Simulation summary

We ran LDA on the (11-20) surface of Ni-Ag-In-Bi compound Ni2Ag2In5Bi (space group P3m1, No. 156) (thickness t = 9.0 Å) and found that its work function is 4.32 eV.

We ran BLYP on the (11-20) surface of AuCu5Sn6 (space group P-31m) (3.6 Å film) and found that its work function is 3.84 eV.